DFT results

PET-OMAD-S (machine-learned potential) run on gallium aluminum phosphide (Ga5Al3P8) (#160) finished: lowest Γ-point phonon frequency excluding acoustic modes (imaginary reported as negative) = 39.12 cm⁻¹
MS2 run on AlSrGeH (#156), (10-10) plane strained biaxially by -1% finished: mean atomic volume = 19.1 Å3/atom